Calculations on an O atom (bonded to 1 Ga and 2 Zn; 2.77 Å from the defect) at an O vacancy holding two H (charge 0; as two H on metals; the missing O was bonded to 3 In and 1 Zn; nearest metals Zn at 1.9 Å, In at 2.2 Å, In at 2.2 Å, In at 2.3 Å and Ga at 3.1 Å) in InGaZnO₄ quenched into the amorphous state at 3 K ps⁻¹ with LAK on r2SCAN geometries (remark: such values missed their lab check; a learned potential made the glass) yield a ¹⁷O quadrupolar coupling constant C_Q of 4.45 MHz.